Calculated properties

CoP2O6 (C2/c) by r2SCAN+U => mean spins with what they induce (Co) 3 μB
Sc2Pd3Au4 (C2/m) by r2SCAN meta-GGA => formation energy -0.70 eV/atom